Simulation summary

Within TASK, (V_As + O) near the interface of cation-terminated In0.5Ga0.5As(001) with overlying Al2O3 (In0.5Ga0.5As side, 2.0 Å from interface 1, i.e. the upper (001) face of In0.5Ga0.5As with cation termination meeting Al2O3) (remark: one site in one model; one charge is only metastable; includes a wider rearrangement of the stack; the same calculation in HSE06 missed its lab check) is found to have a defect transition level (+1/0) above EV of In0.5Ga0.5As of 0.99 eV.